{"compound": "tetragonal GaAlSb2 (gallium aluminum antimonide)", "space_group": "P-4m2", "system": "aluminum self-interstitial, in the growth that favours it most", "method": "r2SCAN+rVV10 with HSE06 band edges", "remark": "further charges may be stable", "formation energy with Fermi level at valence band top (charge +2) [eV]": 1.89, "formation energy with Fermi level at valence band top (charge +1) [eV]": 0.97, "formation energy with Fermi level at valence band top (charge 0) [eV]": 2.06}
{"compound": "triclinic C12H10Cl2HgN4", "space_group": "P-1", "method": "r2SCAN+rVV10", "field gradient Vzz (Hg) [×10²¹ V/m²]": -37.8, "field gradient's asymmetry (Hg)": 0.29, "quadrupole coupling size (Hg) [MHz]": 354, "highest NQR line (Hg) [MHz]": 179}
{"compound": "triclinic KAu(IO3)4", "space_group": "P1", "system": "Au-197 Moessbauer spectrometry", "method": "r2SCAN", "quadrupole splitting (Au) [mm/s]": 1.45, "field gradient Vzz (Au) [×10²¹ V/m²]": 13.6, "field gradient's asymmetry (Au)": 0.18}
{"compound": "ScMgTi", "space_group": "P4/nmm", "method": "r2SCAN + SOC", "magnetic anisotropy constant [MJ/m³]": 0.011, "magnetic anisotropy energy [meV per magnetic atom]": 0.0042}
{"compound": "orthorhombic intermetallic Y5RhAu2", "space_group": "Pbam", "system": "Au-197 Moessbauer spectrometry", "method": "r2SCAN", "quadrupole splitting (Au) [mm/s]": -3.01, "field gradient Vzz (Au) [×10²¹ V/m²]": -27.6, "field gradient's asymmetry (Au)": 0.43}
{"compound": "tetragonal intermetallic NiAuZn", "space_group": "I4mm", "system": "Au-197 Moessbauer spectrometry", "method": "r2SCAN", "quadrupole splitting (Au) [mm/s]": 0.62, "field gradient Vzz (Au) [×10²¹ V/m²]": 5.87, "field gradient's asymmetry (Au)": 0.00}
{"compound": "tetragonal intermetallic V4Rh5In", "space_group": "P4/mmm", "method": "r2SCAN", "Curie Weiss temperature [K]": 95}
{"compound": "tetragonal Ba2HfO4 (barium hafnium oxide)", "space_group": "I4/mmm", "system": "barium on the hafnium site, in the growth that favours it most", "method": "r2SCAN with HSE06 band edges", "remark": "further charges may be stable", "formation energy with Fermi level in mid gap [eV]": 2.26}